Compound & Space group & Case & Method & Remark & Result \\
\hline
diamond-cubic Ge & Fd3̄m & substitutional Se dopant, at the measured lattice, charge 0, atom: Ge with 3 Ge at 2.44 Å and 1 Se at 2.58 Å, 2.6 Å from the defect & HSE06 ΔSCF on r2SCAN geometries & such values missed their lab check; one k-point can split like atoms by about 0.3 eV; less sure, as charge may have moved towards the hole & Ge 2p core-level binding energy shift from the defect-free crystal 0.10 eV \\
methylated amorphous SiO₂ with 2.8 × 10¹⁴ Si-CH₃/cm² and 1.4 × 10¹⁴ OH/cm² (SiOCH model) & - & bis(ethylcyclopentadienyl)ruthenium adsorbed on a full inhibitor layer of butanoic acid (bound by nPrCOOH + OH* → C4H7O2* + H2O; 0.7 per nm²), cell footprint 1.45 nm² & transition-state theory on ωB97M-V//r2SCAN+rVV10 & not checked against measurements; one patch of a glass that a learned potential made; the slab may have a lower form; with estimated vibrations & Arrhenius activation energy Ea,des for desorption of the intact molecule, T = 250 °C 0.67 eV; decadic logarithm of the molecular desorption rate constant in s⁻¹ at 150 °C 10.2; decadic logarithm of the molecular desorption rate constant in s⁻¹ at 250 °C 11.8; decadic logarithm of the molecular desorption rate constant in s⁻¹ at 350 °C 12.8 \\
reaction SiHN(CH3)2* → N(CH3)2* + SiH* on Si/Ti-terminated C54-TiSi2(131) (axes a < b < c) & - & - & rev-vdW-DF2 & - & N-Si separation at the saddle point for the dissociating bond 2.37 angstrom; TS imaginary mode frequency with a frozen slab (absolute value) 137 cm⁻¹; net QTAIM charge on the adsorbate in the transition state -0.47 e; ZPE difference between transition state and initial state -0.03 eV \\
hydrogenated amorphous silicon carbonitride (a-SiCN:H, 21 at.% H, Si₄₆N₃₂C₂₆H₂₈ cell) & - & one CH4 molecule, lowest-energy interstitial site of one cell, centre 2.16 Å from the nearest pristine host atom, shortest nonbonded contact H···H 1.79 Å & r2SCAN+rVV10 & not checked against measurements; the glass is a bond-switching model; for the intact gas, which may also react with the glass & dissolution energy (referenced to the free gas, negative if favorable) 0.19 eV; ZPE correction to the solution energy 0.11 eV \\